Crystal; System; Functional; Remark; Result
step HCHO* → HCO* + H* on hfac-precovered Rh(111) (1.3 hfac/nm²); 1.57 nm² cell, hfac: hexafluoroacetylacetonate; RPBE//rev-vdW-DF2; not checked against measurements; reaction energy (each species adsorbed separately) -0.45 eV
surface reaction SiCl3OCH(CH3)2_ads → CH3CH(CH3)O_ads + SiCl3_ads at the Si/Ti-terminated (0001) surface of Ti5Si3; -; optB88-vdW//rev-vdW-DF2; "not checked against measurements; the program warned about an electronic state"; reaction energy (each species adsorbed separately) -1.92 eV
elementary step Al(C2H5)3* → Al(C2H5)2* + C2H5* over Al/Cu-terminated η2-CuAl(001) with lattice axes ordered b < c < a; -; r²SCAN+rVV10//rev-vdW-DF2; this method puts whole depositions too far uphill; reaction energy (each species adsorbed separately) -0.27 eV
reaction Al(Me-amd)(C2H5)* → Al(Me-amd)* + C2H5* on Al-terminated NiAl(100); Me-amd: N,N'-dimethylacetamidinate; RPBE//rev-vdW-DF2; this method puts whole depositions too far uphill; reaction energy (each species adsorbed separately) 0.15 eV
hydroxylated monoclinic HfO2(-111), with 2.3 terminal OH and 2.3 bridging OH per nm²; "reaction O-H* + O-Ga(OH)2* → (O)2Ga(OH)* + H2O (condensation; following O-H* + GaMe3 → O-GaMe2* + CH4 and then O-GaMe2* + H2O → O-GaMe(OH)* + CH4 and then O-GaMe(OH)* + H2O → O-Ga(OH)2* + CH4; the grafted Ga is bonded to one O and one OH of the surface), 1.31 nm² cell"; HSE06-D3(BJ)//r²SCAN+rVV10; not checked against measurements; "reaction energy (to the separated products) 2.12 eV; reaction energy (to the adsorbed products, before desorption) 1.07 eV; desorption energy of the gaseous product 1.05 eV"
reaction Cu(dmap)2* → Cu(CH3N(CH2)CH2CH(CH3)O)(dmap)* + H* on Al/Cu-terminated θ-CuAl2(101); dmap: 1-dimethylamino-2-propoxide; r²SCAN+rVV10//rev-vdW-DF2; "this method puts whole depositions too far uphill; a bond is so stretched that an adsorbate may be little more than its pieces; the surface itself rearranges"; reaction energy (each species adsorbed separately) 0.04 eV
reaction [CH3][N]1[SiH]2[N]([CH3])[C]12[CH3]* → cyclo[C(CH3)N(CH3)SiHN(CH3)]* on Ni(111); -; RPBE//rev-vdW-DF2; not checked against measurements; reaction energy (each species adsorbed separately) 1.39 eV
methyl-terminated OSG (SiCOH) with Me/Si = 1.0 (Si22C22O33H66 cell); reaction Si-O + CH3OH → Si-OCH3 + H-O of one molecule with one Si-O bond, one bond chosen as representative, 1.62 Å long, coordination 3 O + 1 C at the attacked Si and 2 Si at the leaving O, angle at that O 132°; r²SCAN on r²SCAN+rVV10 geometries; "the same calculation in r2SCAN+rVV10 missed its lab check on reaction energies; the glass is a bond-switching model"; reaction energy (from the free gas and the empty glass, negative if favourable) 0.58 eV
SiCl3OH* → SiCl3* + OH* on silicon-terminated tetragonal WSi2(112) with 12.9 preadsorbed O/nm²; in-plane cell area 1.24 nm²; r²SCAN+rVV10//rev-vdW-DF2; "not checked against measurements; the surface itself rearranges; it may split as it lands; the layer rearranges into a higher form than its reference, and a lower one may exist; may include a further rebuilding of the surface"; reaction energy (each species adsorbed separately) -0.29 eV
Ir(111) with 8.8×10¹⁴ cm⁻² F adsorbed on the terrace; etch step *IrF5 + *F → IrF6(g) (the Ir is an adatom, and takes F from the terrace), surface area of 1.02 nm² per cell; RPBE//r²SCAN+rVV10; "not checked against measurements; the path was followed in a higher electronic state"; reaction energy (to the adsorbed products, before desorption) -0.16 eV
bare tetragonal W2N(001), of the β-Mo2N type; "etch step *NH + HCl(g) → Cl (on 2 W) + *NH-H (HCl splitting its H-Cl bond; once the site has reacted with 1 HCl), surface area of 1.46 nm² per cell"; RPBE//r²SCAN+rVV10; "not checked against measurements; its electronic state is in doubt; the product is barely a minimum; the reference surface relaxed to a lower form; the surface is metastable, as it has a lower form"; reaction energy (from the separated reactants to the product) -0.29 eV
1-dimethylamino-2-propoxide ligand loss from Al(C2H5)2(dmap)* on Al-terminated Ni2Al3(10-11), leaving Al(C2H5)2* and dmap* on the surface; dmap: 1-dimethylamino-2-propoxide; RPBE//rev-vdW-DF2; this method puts whole depositions too far uphill; reaction energy (each species adsorbed separately) -0.37 eV
amorphous SiO2 with 4.1 OH per nm²; "etch step (*O)2SiF2 + HCl(g) + NH3(g) → (*O)SiClF2 + *OH + NH3(g) (HCl breaking the Si-O back bond, with NH3 as the proton's relay; once the site has reacted with 1 HF), at the Si that starts bonded to F at 1.57, F at 1.58, O at 1.60 and O at 1.61 Å, whose 1.61 Å bond breaks, 1.45 nm² cell"; HSE06-D3(BJ)//r²SCAN+rVV10 with a CCSD(T) cluster correction; "not checked against measurements; one patch of a glass that a learned potential made; one site of one small amorphous model; the product is barely a minimum; the surface is metastable, as it has a lower form"; "reaction energy (from the separated reactants to the adsorbed products, before desorption) -0.49 eV; desorption energy of the gaseous product 0.52 eV"
reaction cyclo[CCHCHCHCH]* → CHCHCHCHC* on Si-terminated HfSi(210) (axes b < c < a); -; optB88-vdW//rev-vdW-DF2; not checked against measurements; reaction energy (each species adsorbed separately) 0.33 eV
otherwise clean Si(001)-2×1 with an in-plane strain of +1.5%; "reaction SiH2Cl* → SiH2* + Cl* (decomposition of an adsorbed fragment; the group's Cl moves to a surface Si atom that is three or more bonds from its site, and its Si atom bonds to a surface Si atom that is two bonds from its site) at the two atoms of one dimer (Si-SiH2Cl and Si-Cl), A = 2.44 nm² per surface cell"; rev-vdW-DF2//r²SCAN+rVV10; "not checked against measurements; a state with two lone dangling bonds may have a lower, spin-polarized form; the reference surface relaxed to a lower form"; reaction energy -0.30 eV
clean (100) surface of NiO; etch step CF3I(g) → CF3 (near the surface, with no covalent bond to it) + I (on 2 Ni) (CF3I breaking its C-I bond), surface area of 1.38 nm² per cell; r²SCAN+rVV10; "not checked against measurements; no Hubbard U; the product is barely a minimum"; reaction energy (from the separated reactants to the product) 0.38 eV
reaction SiH4* → SiH3* + H* on Si-terminated tetragonal MoSi2(112) precovered with 3.6 (Cp) per nm²; in-plane cell area 1.65 nm²; r²SCAN+rVV10//rev-vdW-DF2; "not checked against measurements; the layer rearranges into a higher form than its reference, and a lower one may exist; the search may have missed a lower arrangement of the layer"; reaction energy (each species adsorbed separately) -0.47 eV
surface reaction HCOOH_ads → CHOH_ads + O_ads on Mo(110) with 1.7 × 10¹⁴ cm⁻² of preadsorbed C6H6; in-plane cell area 1.75 nm²; RPBE//rev-vdW-DF2; not checked against measurements; reaction energy (each species adsorbed separately) -1.08 eV
amorphous SnO2; reaction Sn-O + CH3OH → Sn-OCH3 + H-O of one molecule with one Sn-O bond, at one 2.13 Å bond picked as typical, with the attacked Sn bonded to 6 O, and the leaving O to 3 Sn at angles of 99° and 105° to the bond; r²SCAN on r²SCAN+rVV10 geometries; "the same calculation in r2SCAN+rVV10 missed its lab check on reaction energies; a learned potential made the glass; other bonds change too; the search is unsure in glasses with a metal; the molecule falls apart with no barrier; the attacked bond doesn't fully break; includes a lasting rearrangement of the glass"; reaction energy (from the free gas and the empty glass, negative if favourable) 2.32 eV
reaction Ti(N(CH3)2)2(NH3)(Cp)* → Ti(N(CH3)2)(NH3)(Cp)* + N(CH3)2* on N/Ti-terminated TiN(100); -; r²SCAN+rVV10//rev-vdW-DF2; this method puts whole depositions too far uphill; reaction energy (each species adsorbed separately) -0.36 eV
otherwise clean AlSb(110); "reaction C(CH3)3* → H* + CH2C(CH3)2(g) (β-hydride elimination; the group's β H atom goes to a surface Sb atom that is bonded to its site) at two bonded surface atoms (Al-C(CH3)3 and bare Sb), 1.61 nm² cell"; RPBE//r²SCAN+rVV10; not checked against measurements; "reaction energy (to the separated products) 0.80 eV; reaction energy (to the adsorbed products, before desorption) 1.30 eV; desorption energy of the gaseous product -0.50 eV"
reaction AlCpCl* → AlCl* + (Cp)* on Al/Ru-terminated RuAl(110); -; r²SCAN+rVV10//rev-vdW-DF2; "this method puts whole depositions too far uphill; an adsorbate's ring lies on the surface, and has nearly left its metal; the slab's lower magnetic state isn't used"; reaction energy (each species adsorbed separately) -0.44 eV
Si2N2O (amorphous, surface groups per nm²: 1.7 NH2, 3.4 OH, 3.4 NH); etch step (*N)(*O)2SiF + HCl(g) → (*O)2SiClF···*NH (HCl adding across the Si-N back bond), at the Si that starts bonded to F at 1.59, O at 1.62, O at 1.62 and N at 1.70 Å, 1.18 nm² cell; HSE06-D3(BJ)//r²SCAN+rVV10; "not checked against measurements; one patch of a glass that a learned potential made; one site of one small amorphous model; the surface is metastable, as it has a lower form"; reaction energy (from the separated reactants to the product, at the best site found) -0.27 eV
the reaction SiH2I2* → SiH2I* + I* on Ru/Si-terminated CsCl-type RuSi(110) precovered with 6.2 CO per nm²; 0.97 nm² cell; r²SCAN+rVV10//rev-vdW-DF2; "not checked against measurements; it may split as it lands"; reaction energy (each species adsorbed separately) -1.16 eV